Computed values

| Crystal | Space group | Case | Theory | Remark | Result |
|---|---|---|---|---|---|
| aqueous one-electron couple [WO₂Cl₂(OH)(H₂O)]⁻ + e⁻ ⇌ [WOCl₂(OH)₃]²⁻ | - | - | ωB97M-V/SMD//B3LYP-D4 with 12 explicit outer waters | the method's mean absolute error on like measurements is 0.19 V | standard electrode potential relative to the standard hydrogen electrode (SHE) -0.50 V |
| substitutional Sn on Cu sites at the (112)[11̄0] symmetric tilt grain boundary of θ-phase CuAl₂ | - | segregation site: most compressed Cu, boundary area per solute atom = 0.83 nm² | DFT (r2SCAN) | not checked against measurements | ΔE_seg from a substitutional site in bulk CuAl₂ (negative = attractive) 0.13 eV |
| amorphous In-Zn-O with In:Zn = 1:1 | - | O atom (bonded to 3 In and 1 Zn; 3.39 Å from the defect) at interstitial H (charge -1; as a hydroxyl; nearest metals In at 2.5 Å, In at 2.7 Å, In at 2.8 Å, In at 2.8 Å and In at 3.1 Å) | DFT (r2SCAN) | not checked against measurements; a learned potential made the glass; it may ionize in a larger cell; metals trap two of the electrons, and in HSE06 such forms are almost never as stable as charge +1; without the cell's charged background, about 0.2 eV higher per unit of positive charge; with the core hole its sign may differ | initial-state O 1s binding energy relative to the average for oxygen in the defect-free film 0.31 eV; change in the atom's initial-state O 1s binding energy on introducing the defect -0.17 eV |
| zirconium disilicide | Cmcm, #63 | substitutional Sc impurity at the Si site, lowest-energy inequivalent site, rich limits bounded by the elemental phases or spontaneous vacancy formation, competing compounds not considered | optB86b-vdW on r2SCAN geometries | not checked against measurements | dissolution energy of Sc from bulk Sc (Zr-rich) -0.29 eV; dissolution energy of Sc from bulk Sc (Si-rich) 0.71 eV |